Simulation summary

Crystal & Space group & Case & Functional & Remark & Result \\
\hline
Cd5S3Te2 & No. 44 & - & BEEF-vdW & - & mean atomic volume 30 Å^3/atom \\
ZrGeSb & No. 129 & +2% strain applied along the [001] axis & HISS & - & density of states N(E) averaged over approximately EF ± 0.2 eV 0.273 states/eV per atom; strain energy Es 5.326 meV atom⁻¹; uniaxial stress (tension positive) 4.159 GPa \\
ZnCuYLa & No. 216 & - & DFT-r2SCAN & - & crystal density 6.248 g/cm³; mean distance to the closest neighbouring atom 3.134 Å; unit-cell edge length a 7.238 Å; mean Cu-site bond distance (CN = 8) 3.134 Å \\
Al3Ag2Sc & No. 191 & - & PET-OMat-S (machine-learned potential) & - & lowest ω_opt(Γ) (< 0 if imaginary) -50.51 cm⁻¹ \\
BaSrMnTeO6 & F-43m & - & DFT-r2SCAN & not the ground state & net magnetic moment μ 0.5 μ_B/atom \\
PdNb3 & No. 65 & - & DFT (LDA) & - & density of states N(E) averaged over approximately EF ± 0.4 eV 0.898 states/eV per atom \\
Fe4RuHf & No. 216 & - & DFT-PBEsol & - & bulk modulus B0 175 GPa \\
FeB2 & Pmmn & - & DFT-PBEsol & - & lowest ω_opt(Γ) (< 0 if imaginary) 205.0 cm⁻¹ \\